First-principles data

1. Ba5B2O2N4 in I4/mmm: r²SCAN density 4.80 g/cm³, cohesive energy 5.17 eV/atom
2. KHf3Sb2(001) in P4/mmm, a different cut: r²SCAN+rVV10 surface energy 0.7 J/m2